DFT results

hybrid DFT (HSE06) run on 4H-CSi, carbon–sulfur defect pair (Cᵢ–S_C), 4H polytype, charge +1, spin 1/2, on the hexagonal site of C, about C1 symmetry, nucleus: Si with 3 C at 1.80 to 1.85 Å and 1 S at 2.19 Å, 2.31 Å from the atom with the most spin (remark: the isotropic part lacks core polarization) finished: Si-29 contact hyperfine constant = -57.4 MHz, ²⁹Si dipolar hyperfine coupling T (A∥ = a_iso + 2T) = -5.38 MHz
HSE06 at r2SCAN's lattice run on monoclinic Ga₂O₃, calcium–beryllium defect pair (Ca_Ga–Be_Ga), net charge 0, Ga site (CN = 6) + Ga site (CN = 4), symmetry C1 finished: mean Be–O distance (defect Be to 2 O neighbours) = 1.572 Å, O-O bond distance at the defect site = 1.474 Å
r2SCAN+rVV10 run on bare monoclinic HfO₂(1̄11), reaction AlMe2* → AlMe* + Me* (further dissociation; following AlMe3 → AlMe2* + Me*; the grafted Al is bonded to two O of the surface), simulation cell of area 1.31 nm² finished: C–Hf interatomic distance for the new bond in the product structure = 2.38 Å
r2SCAN+rVV10 run on diamond(111), with one H on each top C atom, after replacing 9.1 H per nm² by F, removal of one surface atom as CF2(g), cell area 0.88 nm² (remark: not checked against measurements; an upper bound) finished: E_removal (easiest site found, any ligands from the surface) = 8.86 eV
HSE06 on r2SCAN geometries run on amorphous In-Zn oxide (In:Zn = 1:5), O atom (bonded to 1 In and 3 Zn; 3.23 Å from the defect) at an O vacancy holding one H (charge +1; as H on metal; the missing O was bonded to 4 Zn; nearest metals Zn at 1.9 Å, Zn at 2.0 Å, Zn at 2.2 Å, Zn at 2.3 Å and Zn at 2.7 Å) (remark: such values missed their lab check; a learned potential made the glass) finished: ¹⁷O quadrupolar coupling constant C_Q = 2.31 MHz
hybrid DFT (HSE06) run on α-Al₂O₃, vacancy–carbon defect pair (V_Al–C_Al), most stable configuration of each charge state (remark: the supercell may bias an open shell's anisotropy; not checked against measurements) finished: minimum principal component of the elastic dipole tensor, charge state -1, Fermi level at the valence band maximum (positive for expansion) = 3.9 eV, intermediate principal value of the elastic dipole tensor (positive = expansive) for charge state -1, Fermi level at the VBM = 8.9 eV, largest principal value of the elastic dipole tensor in charge state -1 with the Fermi level at the VBM (positive for lattice expansion) = 14.7 eV
RPBE on r2SCAN geometries run on substitutional platinum on an tantalum site in a-Ta₄N, mean of the per-site values (remark: not checked against measurements; a learned potential made the glass) finished: E_f of the substitutional defect relative to bulk Pt and bulk Ta = -0.25 eV
PBEsol ΔSCF on r2SCAN+rVV10 geometries run on clean m-ZrO₂(001), surface Zr atom (bonded to 4 O, and to 2 O of the adsorbate; 0.8 Å below the adsorbate-free surface's top heavy atom) beside reacted acetylacetone (enol) (split into C5H7O2 (on Zr) and H (on O)), at a coverage of 0.93/nm² (remark: its lab check passed, but had no case like this; the surface is metastable, as it has a lower form; other products may be lower; less sure for a transition metal in a compound) finished: Zr 3d5/2 relative binding energy (substrate line set to zero) = -0.02 eV
r2SCAN+rVV10//rev-vdW-DF2 run on reaction Al(CH₃)₂Cl* → Al(CH₃)Cl* + CH₃* on Al/Sc-terminated Al₃Sc(111) precovered with 4.3 N(CH₃)₂ per nm², A = 1.16 nm² (remark: the same calculation in rev-vdW-DF2 missed its lab check on clean surfaces' barriers; the saddle has no imaginary mode on a rigid slab; the layer rearranges into a higher form than its reference, and a lower one may exist) finished: transition-state energy referenced to the vapour-phase reactant = 0.70 eV, transition-state destabilisation relative to the clean surface, both energies referenced to the gas (positive = less stable) = 1.80 eV
PBEsol on HSE06 geometries run on rutile TiO2 [P42/mnm], Ru on Ti's site, charge +2, spin 1, about C2 symmetry, nucleus: Ti with 6 O at 1.89 to 2.13 Å, 3.66 Å from the atom with the most spin, mean of 2 alike finished: integrated spin magnetization in the atom's Voronoi volume = 0.010 electrons
optB86b-vdW on r2SCAN geometries run on NbSi₂ [P6₂22], nickel incorporated on the silicon sublattice (Ni_Si) (remark: not checked against measurements) finished: Ni impurity formation energy, referenced to bulk Ni and bulk Si = 0.87 eV
LAK on r2SCAN geometries run on non-crystalline In-Ga oxide of metal composition In:Ga = 2:1, Ga atom (bonded to 5 O; to 4 O without the defect; 3.33 Å from the defect) at an O vacancy (charge +2; the missing O was bonded to 3 In; nearest metals In at 1.8 Å, In at 2.1 Å, In at 2.5 Å, In at 3.3 Å and Ga at 3.3 Å) (remark: such values missed their lab check; a learned potential made the glass; includes a lasting rearrangement of the glass) finished: ⁷¹Ga quadrupole coupling constant (C_Q) = -15.3 MHz
RPBE//r2SCAN+rVV10 run on initially unpassivated tantalum (110) surface with chlorine adsorbed to an areal density of 9.8 atoms/nm², removal of one surface atom as TaCl5(g), cell area 0.92 nm² (remark: not checked against measurements; an upper bound) finished: E_removal (easiest site found, any ligands from the surface) = 4.49 eV
r2SCAN with HSE06 band edges run on GaAl3P4 [P-43m], Bi on Ga's site, an ordered alloy (remark: such peaks were too low in GaN) finished: peak emission energy Eem for hole capture at charge 0 (if radiative) = 1.06 eV
hybrid DFT (HSE06) run on rutile O₂Sn [P4₂/mnm], cobalt incorporated on the tin sublattice (Co_Sn), charge 0, spin 1/2, about D2h symmetry, nucleus: Co with 6 O at 1.91 to 1.93 Å, part of the defect and with the most spin (remark: not checked against measurements) finished: ⁵⁹Co nuclear quadrupole coupling constant = -132 MHz, asymmetry parameter η = 0.18
r2SCAN + T-matrix and Boltzmann transport run on beta-Si3N4 [P63/m], B on Si's site, neutral, 1 unpaired electron, 1e20 defects/cm³, averaged over directions (remark: this method missed its lab check; leaves out scattering by the defect's spin or reorientation; this method makes the pure crystal's conductivity far too high) finished: additional thermal resistivity at room temperature = 1.8 m K/kW